{"compound": "a free-standing (111) film of 6 cation layers cut from polar orthorhombic (Pca21) Hf0.5Zr0.5O2", "system": "polar axis c, Hf and Zr in alternate planes, with 1 × (OH⁻ added on the positive face and H⁺ added on the negative face), doped with 2 N for O and 1 O vacancy per 45 Å² cell, dopants in the middle layers", "method": "PBEsol on r2SCAN+rVV10 geometries", "remark": "not checked against measurements", "solution energy with NH3 consumed and H2O released [eV per N]": 2.817}